Computed values

cubic Y2O3, Cu-on-Y substitution, charge 0, spin 1, on the Y site with 6 O at a mean 2.28 Å, about S6 symmetry, nucleus: Y with 6 O at 2.24 to 2.33 Å, 3.97 Å from the atom with the most spin, mean of 6 alike
functional: DD-PBE0 on HSE06 geometries
N↑ − N↓ in the atom's Voronoi cell: 0.002 electrons